Calculated properties

BaHfP₂ [C2/m, no. 12] by DFT-LDA => density of states within about 0.4 eV of the Fermi energy 0.227 states/eV per atom
HgZn₄Se₂Te₃ [R3m, no. 160], +1.2% [11-20] uniaxial strain by hybrid DFT (HSE06) => computed band gap 0.6 eV
Ta₆Te₃S [Amm2, no. 38], -3% [010] uniaxial strain, lateral dimensions fixed by rVV10 => density of states within about 0.2 eV of the Fermi energy 0.630 states/eV per atom, longitudinal stress in uniaxial tension (+) or compression (−) -6.824 GPa
TaNb3S8 [C2/m] by HSE06+D3(BJ) => computed band gap 0.0 eV
Al₄NPAs₂ [Pm, no. 6] by DFT (r2SCAN) => V/N 19 A^3/atom
InGa₃AsSb₃ [P3m1, no. 156], lattice fixed to that of InGa₃PSb₃ by PET-MAD-S 1.6 (machine-learned potential) => minimum optical phonon frequency ω_min at the Γ point (imaginary modes negative) 30.20 cm⁻¹
stannite-type Cu₂MnSnSe₄, (001)-plane biaxial strain: +1% by DFT (r2SCAN) => density of states within about 0.2 eV of the Fermi energy 0.043 states/eV per atom, spin polarisation near the Fermi level 58.49 %, highest spin magnetic moment among all atomic sites 4.411 Bohr magnetons, strain energy E_s 0.954 meV atom⁻¹, average in-plane stress (σ_xx + σ_yy)/2 (tensile > 0) 0.643 GPa
Ti2Pd [P4/nmm] by vdW-DF-cx => density of states within about 0.2 eV of the Fermi energy 1.393 states/eV per atom